DFT results

* triclinic GaInSiGeO7 (P1, No. 1): PBE effective mass of electrons 0.30 m0
* monoclinic ordered Hf0.25Ti0.75O2 (Cm, No. 8), -1.5% biaxial strain in the (001) plane: GFN1-xTB (tight binding) effective mass of electrons 2.00 m0
* In3AlP2As2 (Cm), +3% biaxial strain in the (100) plane: LDA (remark: doubtful: the gap is so narrow that the bands may be inverted) effective mass of electrons 0.03 m0
* orthorhombic YSc2In2N5 (Imm2, No. 44), -2% biaxial strain in the (001) plane: r²SCAN effective mass of electrons 0.32 m0
* triclinic Hf2ZrSi3O12 (P1, No. 1): PBEsol (remark: doubtful) effective mass of electrons 2.30 m0
* orthorhombic SrPbHf2O6 (Pmm2, No. 25): PBE effective mass of electrons 1.07 m0
* SiO2 (P6422): r²SCAN effective mass of electrons 0.52 m0; vs measured: SiO2 (amorphous): electron mass = 0.5 m_e (film, tunnelling effective mass, thermally grown thin oxide, Fowler-Nordheim tunnelling)
* 6H-ZnSe (P63mc, No. 186), +3% uniaxial strain along [1-100]: r²SCAN effective mass of electrons 0.13 m0; vs measured: unstrained ZnSe (zincblende, F-43m): electron mass = 0.14 m_e
* Mn2STe (Pm), +1.5% uniaxial strain along [100], other dimensions held: r2SCAN+rVV10 effective mass of electrons 1.42 m0
* tetragonal Li2LuCl5 (I4/m, No. 87): LDA (remark: doubtful) effective mass of electrons 1.09 m0
* tetragonal In6P3As2Sb (P-4m2, No. 115), at 8 GPa: PBEsol effective mass of electrons 0.04 m0
* rhombohedral Ba4PdO6 (R-3c, No. 167), +0.8% biaxial strain in the (10-10) plane: r²SCAN (remark: doubtful) effective mass of electrons 2.37 m0